| compound | space group | system | method | remark | E_m (3D) [eV] | maximum saddle-point energy of the dopant-moving jumps, with the lowest dopant–vacancy pair as zero [eV] |
|---|---|---|---|---|---|---|
| zirconium carbide (ZrC) | Fm-3m | vacancy-mediated migration of antimony, on Zr's site, paired with a vacancy of Zr | PBEsol on r2SCAN geometries | not checked against measurements; a lower path may be missing; activation energies built on it missed their lab check | 5.91 | 3.72 |